[r2SCAN] cubic thorium osmium antimonide ThOs4Sb12 [Im-3], (110) face (remark: may be polar): E_surf = 1.20 J m-2
[r2SCAN] BaSrAg2O4 [P4/mmm]: plasma energy (minimum over polarisation directions) = 0.43 eV, ωp,mid/ωp,max (principal values) = 1, flat-surface solar absorptance = 54 %, daylight transmittance at a film thickness of 10 nm = 88 %, −ε1/ε2 at 633 nm = 0.00, 633 nm reflectivity = 40 %
[r2SCAN] orthorhombic Ta2MoTcNi2B4 [Pmm2]: shear modulus = 193 GPa, modulus of elasticity = 478 GPa
[r²SCANh] monoclinic bismuth tantalum oxide BiTaO4 [C2/c]: magnetic moment per atom = 0.00 μ_B/atom
[r²SCAN, for the best-conducting or the mean polarisation] cubic Li4SiSb3 [Im-3m]: lowest plasmon energy for the most conductive or the average polarisation = 3.89 eV
[r²SCAN+U] orthorhombic barium copper oxide Ba2Cu2O5 [Pna2_1]: formation energy from the elements = -1.74 eV atom⁻¹
[r²SCAN, for the best-conducting or the mean polarisation] rhombohedral tantalum zinc aluminum silicide Ta2Zn3Al14Si [R-3m]: lowest plasmon energy for the most conductive or the average polarisation = 16.65 eV
[HSE06] Hg4ZnAs2I4 [I-4]: calculated electronic band gap = 1.72 eV
[r²SCAN+DMFT at 600 K with no U on the anions, paramagnetic, from the conductivity under 0.5 eV] O3-NaTiO2 [R-3m], double counting: following, bands: r2scan, kelvin: 600, wavelength: 633: plasma energy from the DMFT conductivity integrated up to 0.5 eV = 2.84 eV
[r2SCAN] monoclinic Ca2InTeO6 [P2_1/c]: plasma energy (minimum over polarisation directions) = 1.89 eV, ωp,mid/ωp,max (principal values) = 0.75, flat-surface solar absorptance = 79 %, daylight transmittance at a film thickness of 10 nm = 79 %, −ε1/ε2 at 633 nm = 0.00, 633 nm reflectivity = 16 %
[Boltzmann equation in PET-MAD, on a structure that the potential relaxed and DFT didn't] orthorhombic BaTa2Se3S [Pbcm], temperature: 300: off-diagonal share of the lattice thermal conductivity at 300 K in an MLIP-based BTE calculation = 3.08 %, MLIP-BTE ratio of four-phonon to total scattering for heat-conducting modes at T = 300 K = 4.0 %, cutoff MFP giving half of the total lattice thermal conductivity at 300 K by the BTE with a machine-learned force field = 48.6 nm, MLIP lattice thermal conductivity in the a direction at 300 K from the phonon BTE = 5.11 W/m-K, lattice thermal conductivity along the b axis at 300 K from the Boltzmann transport equation with a machine-learning potential = 2.15 W/m-K, κph ∥ c (300 K, BTE, ML potential) = 3.70 W/m-K
[HSE06] tetragonal copper mercury gallium sulfide CuHg2GaS4 [I-42m]: magnetic moment per atom = 0.00 μ_B/atom
[r2SCAN] orthorhombic LiSiAsTe [Pca2_1]: shear modulus = 14 GPa, modulus of elasticity = 36 GPa
[a learned potential, harmonic, on a structure that the potential relaxed and DFT didn't] tetragonal gallium molybdenum oxide Ga2MoO6 [P4_2/mnm]: MLIP-predicted lowest ω_opt(Γ) (< 0 if imaginary) = -59 1/cm, ML-potential frequency of the top Gamma-point phonon excluding the LO shift = 859 1/cm, lowest cell-doubling zone-boundary phonon frequency (MLIP, imaginary modes shown as negative) = -70 1/cm, frequency of the most unstable phonon mode with a machine-learned interatomic potential (negative, or 0 if all modes are stable) = -70 1/cm, MLIP maximum phonon frequency = 859 1/cm
[r²SCAN+rVV10] tetragonal aluminum bismuth arsenide Al2BiAs [I-42d], (102) face: E_surf = 0.74 J m-2
[r²SCAN+rVV10] orthorhombic rubidium barium tin telluride Rb2BaSnTe4 [P2_12_12]: calculated density = 4.84 g/cc, energy above the lowest-energy combination of other phases = 6 meV/atom, crystal binding energy relative to isolated atoms = 3.33 eV atom⁻¹